Computed values

When zinc interstitial close to the amorphous HfO2/amorphous InGaZn4O7 interface (1.0 Å into the amorphous InGaZn4O7 from interface 2, bonded to 4 O at charge +2, Fermi level at the VBM of amorphous InGaZn4O7, against hcp Zn) is calculated with DFT (r2SCAN) (remark: one site in one model; includes a wider rearrangement of the stack; the defect moves or rebonds away from this site; not converged with the cell's size; not checked against measurements), the E_form(q = +2) is -4.44 eV.

When a C atom (bonded to 2 H, O and C; one of 4 alike) of intact adsorbed Hf(OEt)4 on adsorbate-free Mo(110) (areal coverage of 0.65 per square nanometer) is calculated with r2SCAN ΔSCF on r2SCAN+rVV10 geometries (remark: its lab check passed, but had no case like this), the C 1s BE (vs. EF, one-point calibration to experiment) is 286.13 eV.

We ran DFT (r2SCAN) on the cadmium-magnesium pair (Cd_Ga–Mg_Ga) in wurtzite GaN (P63mc, #186) (total magnetic moment 2 μB for q = 0 and 1 μB for q = -1) (remark: such barriers missed their lab check, and real ones can be far lower) and found that its Eb (Marcus), hole capture, q = -1 is 0.00 eV.

When a gold-on-silicon substitution (Au_Si) in zinc-blende Ge0.5Si0.5 (modeled as ordered, charge state q = +1) is calculated with DFT (PBEsol) (remark: rough, as its electronic state depends on the k-points), the Au–Ge interatomic distance (4 closest Ge neighbours) is 2.48 Å.

When an O atom (bonded to 2 In and 2 Zn at 1.96 to 2.28 Å) in non-crystalline In-Zn oxide of metal composition In:Zn = 1:1 (quenched, defect-free, sample ID 7) is calculated with LAK on r2SCAN geometries (remark: such values missed their lab check; a learned potential made the glass), the ¹⁷O quadrupole coupling constant (C_Q) is 1.51 MHz.

When a C atom (bonded to H, O and 2 C) of intact adsorbed iPrOH on fluorinated hexagonal (wurtzite) ZnO(10-10) with a surface F density of 11.9 nm⁻² (areal coverage of 0.75 per square nanometer) is calculated with r2SCAN ΔSCF on r2SCAN+rVV10 geometries (remark: not checked against measurements; the surface is metastable, as it has a lower form; a bond of the surface opens), the shift in C 1s binding energy relative to the C with H, O and 2 C neighbours in gaseous iPrOH is 0.99 eV, the initial-state part of the C 1s shift (relative to C bonded to H, O and 2 C in gaseous iPrOH) is 1.98 eV and the final-state (screening) part of the C 1s shift (relative to C bonded to H, O and 2 C in gaseous iPrOH) is -0.99 eV.

When a hydrogen interstitial (H_i) in Bi3SbTe6 (R-3m, #166) (atomically ordered alloy) is calculated with hybrid DFT (HSE06) (remark: a lower state may be missing; spin-orbit coupling matters here, and is left out; this method missed its lab check), the charge-state transition level (+/-) referenced to the VBM is 0.48 eV and the charge-state transition level (+/-) under the CBM is 0.24 eV.

We ran optB88-vdW//rev-vdW-DF2 on the reaction Co(tmeda)Cl2* → Co(tmeda)Cl* + Cl* on Co/Si-terminated CoSi2(110) (tmeda: tetramethylethylenediamine) (remark: the same calculation in rev-vdW-DF2 missed its lab check) and found that its reaction barrier measured from the adsorbed reactant is 0.09 eV and its ETS relative to the gas-phase reactant is -2.34 eV.

We ran LAK on r2SCAN geometries on a Zn atom (bonded to 4 O at 1.91 to 2.06 Å) (the lower in coupling of 2 such) in amorphous InGaZnO_x (In/Ga/Zn molar ratio 1/1/2) (quenched, defect-free, sample ID 7) (remark: such values missed their lab check; a learned potential made the glass; the sign means little, as η is near 1) and found that its ⁶⁷Zn quadrupole coupling constant (C_Q) is 20.1 MHz.

We ran DFT (r2SCAN) on a Si dangling bond (backed by three Si) near the interface of SiO2 on Si(001) (model 3) (0.8 Å into the Si from interface 2, total charge 0, reaction: Si• + NH3 → Si-NH2 + H) (remark: one path at one site in one model; the bonds that change differ from those named; the released atom ends up bonded, not free; not checked against measurements) and found that its transition-state energy, ETS, with the bare neutral dangling bond and NH3 in the gas phase as the energy zero is 1.17 eV.

When the band of the wag of NH2 bonded to Hf and Si (the 3rd highest in wavenumber of 3 such; one mode per cell) at the reacting site after the step N-HfCl3* + N2H4 → N-HfCl2(NHNH2)* + HCl (earlier: HfCl4 binds at N-H and loses Cl as HCl) on β-Si3N4(0001) (NH2: 6.0 nm⁻², NH: 6.0 nm⁻²) (1.5 nm² surface cell) is calculated with r2SCAN+rVV10 (remark: such values missed their lab check in r2SCAN+rVV10; the product may have lower forms; less sure, as it couples to atoms that were held), the vibrational frequency in the harmonic approximation is 751 cm^-1 and the vibrational wavenumber in the harmonic approximation with hydrogen exchanged for deuterium is 577 cm^-1.

We ran HISS on V_Si near the interface of SiO2 on polar 4H-SiC surfaces (interface model 4) (C-coordinated site (CN = 4) in 4H-SiC, d = 6.4 Å from interface 2, (000-1) C face in contact with SiO2) (remark: one site in one model; the defect moves or rebonds away from this site; a broken-symmetry spin state; the same calculation in HSE06 missed its lab check) and found that its effective correlation energy U_eff at charge state +1 is 0.89 eV, its effective correlation energy U_eff at charge state 0 is -0.20 eV and its effective correlation energy U_eff at charge state -1 is 0.77 eV.